At the r2SCAN+rVV10 level, a (110) slab of Ag2HgGeTe4 in I-4 (terminated by AgGeTe2 over Te, from the bulk band edges) shows an electron affinity of 4.8 eV.
According to r2SCAN with HSE06 band edges, an O_Sb center in half-Heusler ScPtSb in F-43m has a zero phonon line (electron capture at charge -1) of 0.53 eV, a relaxation energy (electron capture at charge -1) of 0.11 eV, a mean phonon energy (electron capture at charge -1) of 35 meV, a lower bound on the Huang Rhys factor (electron capture at charge -1) of 3.1, a classical barrier to nonradiative capture (electron capture at charge -1) of 0.40 eV and an emission peak if radiative (electron capture at charge -1) of 0.42 eV.
According to HSE06, a (100) slab of K2Fe(SO4)F3 in Pbcn (terminated by K over F, from the bulk band edges) has an electron affinity of 2.9 eV.
According to r2SCAN+rVV10, a random alloy of WTe0.5Se1.5 in P63/mmc has a volume of 22 Å³/atom.
At the r2SCAN level, a V_Ta^0 center in tantalum sulfide (Ta3S2) in Aem2 (site 8d at 0.1 0.11 0.25, Ta-rich) shows a unrelaxed formation energy of 5.13 eV and a change of net moment of 0.0 μB.
According to r2SCAN with HSE06 band edges, a Ge_Sb center in ScGeSbO6 in P4_2nm (remark: further charges may be stable) has a unpaired electrons (charge 0) of 1 and a unpaired electrons (charge -1) of 0.00.
According to r2SCAN with HSE06 band edges, Li on Zn's site in Sr2ZnSi2O7 in P-421m (remark: further charges may be stable) has a transition level above valence band (0/-1) of 1.42 eV and a transition level below conduction band (0/-1) of 4.39 eV.
At the r2SCAN level, a V_Mg^0 center in dimagnesium tricarbide in C2/m (Mg-rich) shows a unrelaxed formation energy of 3.99 eV.
According to r2SCAN+rVV10 with HSE06 band edges, a V_O center in tellurium(IV) oxide in C2/c (in the growth that favours it most) has a formation energy with Fermi level in mid gap of 1.31 eV.
According to r2SCAN with HSE06 band edges, O vacancy in InGa3O6 in P-1 (site 2i at 0.24 0.32 0.4) (remark: further charges may be stable) has a zero phonon line (hole capture at charge 0) of 2.37 eV, a relaxation energy (hole capture at charge 0) of 1.05 eV, a mean phonon energy (hole capture at charge 0) of 43 meV, a lower bound on the Huang Rhys factor (hole capture at charge 0) of 24.3, a classical barrier to nonradiative capture (hole capture at charge 0) of 0.42 eV and an emission peak if radiative (hole capture at charge 0) of 1.32 eV.
According to r2SCAN, Y_Zr–Al_Zr in monoclinic zirconium(IV) oxide (remark: the host may rearrange around Al_Zr–Y_Zr(0)) has a transition level above valence band (0/-2) of 0.72 eV.
According to r2SCAN with HSE06 band edges, a V_Zr center in barium zirconium borate in R-3 has a unpaired electrons (charge +3) of 1, a unpaired electrons (charge +2) of 0.00, a unpaired electrons (charge 0) of 0.00, a unpaired electrons (charge -2) of 0.00, a unpaired electrons (charge -3) of 1 and a unpaired electrons (charge -4) of 0.00.
According to HSE06, a V_S center in CoSbS3 in Pnma (site 4c at 0.28 0.25 0.21) (remark: further charges may be stable) has a transition level above valence band (0/-1) of 0.56 eV and a transition level below conduction band (0/-1) of 0.49 eV.
According to r2SCAN, an isolated Rh solute atom in Ti6C2O in P4_2/mnm (remark: it replaces Ti) has a heat of solution at saturation of 2.90 eV and a change of volume of -1.0 Å³ per solute atom.
According to RPA+ on HSE06's orbitals, tin diffusing interstitially in titanium(IV) oxide (anatase, net charge +4) (remark: In r2SCAN a form with the displaced host atom further from the guest, or the host further rearranged, lies up to 0.2 eV below the lowest compact form; this method missed its lab check) has a migration barrier (in all three dimensions) of 1.44 eV.
At the r2SCAN level, a (10-11) slab of scandium phosphide (Sc7P3) in P6_3mc (terminated by Sc over 2 Sc and Sc2P2 and, on the other side, terminated by P over 2 Sc) shows a mean surface energy of 1.32 J/m² and a mean tensile surface stress averaged over directions of 1.0 N/m.
According to PBE0, W_Hf–Al_Hf in hafnium zirconate in Pc (an ordered alloy) has a metastable transition level above valence band (-2/-3) of 5.56 eV.
At the r2SCAN level, the (100) surface of CaAgSb in Pnma (ending in Ca over Ag) (remark: The ionisation energy lies outside the usual range, so it may be wrong) shows a tensile surface stress averaged over directions of -0.2 N/m.
According to r2SCAN, Be2Ge2AsP3 in C2 has an energy above hull of 4 meV/atom, a cohesive energy of 3.86 eV/atom and a density of 3.81 g/cm³.
At the r2SCAN+rVV10 level, RhTeAt in C2/m shows a formation energy of -0.3 eV/atom.
At the DD-RSH-CAM level, a H_i center in lithium hexathiohypodiphosphate in P-3m1 (remark: further charges may be stable) shows a transition level above valence band (+1/-1) of 2.23 eV and a transition level below conduction band (+1/-1) of 2.19 eV.
At the r2SCAN level, a (10-11) slab of cobalt gallium germanide (Co3GaGe2) in P6/mmm (terminated by a half layer of CoGa over Ge) shows a moment within spheres of topmost atoms (Co) of 1.60 μB.
At the r2SCAN level, a (10-12) slab of strontium calcium copper arsenide (SrCaCu2As2) in P-3m1 (terminated by As over Cu, from the bulk band edges) shows an ionization potential of 3.0 eV.
According to r2SCAN+rVV10, a (101) slab of copper dithiocyanate in P-1 (terminated by CuS2C2N2 over CuS2C2N2) has a surface energy of 0.2 J/m2.